[GLLB-SC] monoclinic CsAlS₂ [C2/c]: calculated band gap = 6.55 eV
[AM05] trigonal In₂Al₄As₅Bi [P3m1]: calculated band gap = 0.00 eV